First-principles data

| crystal | space group | functional | magnetic moment per atom [Bohr magnetons per atom] |
|---|---|---|---|
| IrRh2Co2Pt3 | Fmmm | GGA-PBEsol | 0.67 |
| cubic MnFe15 | Pm-3m, no. 221 | AM05 | 2.08 |